Formula & Space group & Case & Method & Remark & Result \\
\hline
ordered PbS$_{0.5}$Te$_{0.5}$ & I$\bar{4}$2d, no. 122 & - & r²SCAN & - & mass density 5.746 g/cc; average nearest-neighbor distance ⟨d$_{NN}$⟩ 2.930 Å; cell parameter a 6.908 Å; unit-cell parameter c 13.91 Å; avg. NN distance at the Pb site (4 neighbors) 3.005 Å \\
Cu$_{3}$Tl$_{2}$Se$_{4}$ & Fmmm, no. 69 & - & GGA-PBEsol & - & formation energy from the elements -0.11 eV/atom \\
SnSc$_{3}$C$_{2}$ & P6$_{3}$/mmc, no. 194 & - & rMS-RPBEl & - & volume per atom 17.0 Å³ per atom \\
Cs3MoO3Cl3 & R3 & - & GGA-PBEsol & - & volume per atom 27.2 Å³ per atom \\
Sn$_{4}$Rh & P3$_{1}$21, no. 152 & -1% biaxial strain in the (11-20) plane & r²SCAN & - & density of states within about 0.4 eV of the Fermi energy 0.280 states/eV per atom; energy relative to the unstrained structure 2.236 meV per atom; average in-plane normal stress (+ tensile, − compressive) -1.511 GPa \\
MnNiV2O7 & C2 & -4.5% uniaxial strain along [001], other dimensions held & r2SCAN+rVV10 & not the ground state & total magnetic moment per atom 0.64 μ_B/atom \\
C4H16Cl6N2Pt & Immm & -0.8% uniaxial strain along [100] & rVV10 & doubtful & directionally averaged hole effective mass (harmonic mean) 4.815 m_0 \\
BaSrHf2O6 & R3m & - & GGA-PBEsol & without LO-TO splitting & highest phonon wavenumber at q = 0 (without LO–TO splitting) 837 cm^-1 \\
Ca4Au4AlCd & Pmmm & - & PET-OMat-S (machine-learned potential) & - & volume per atom 24.4 Å³ per atom \\
ordered SrSe$_{0.8}$Te$_{0.2}$ & I4/m, no. 87 & - & r²SCAN & doubtful & electron effective mass m* 0.39 m_0 \\
Pd$_{4}$CaO$_{8}$ & R$\bar{3}$m, no. 166 & - & PET-OMat-S (machine-learned potential) & without LO-TO splitting & highest phonon wavenumber at q = 0 (without LO–TO splitting) 529 cm^-1 \\
V$_{5}$Te$_{4}$ & I4/m, no. 87 & +0.75% shear strain between [001] and [110] & r²SCAN & doubtful: the cells may be in different spin or electronic states, so their differences needn't come from the stated change & total magnetic moment per atom 0.17 μ_B/atom \\